CuAu-ordered AlInAs₂ (#115) by PW91 → enthalpy of mixing ΔH_mix from the F-43m end members InAs and AlAs 14.96 meV atom⁻¹